DFT results

1. (11-20) Li2 O6 Sb1 Ta1 surface (#148), 7.8 Å thick: DFT-PBEsol mean nearest-neighbour (NN) spacing 1.919 Å, vertical distance between the film's topmost and bottommost nuclei 7.389 Å, minimum interatomic distance 1.805 Å